DFT results

Crystal, Space group, Method, Average volume per atom [A^3/atom]
GeSn4C, "Cm, monoclinic", DFT-HSE06, 25.5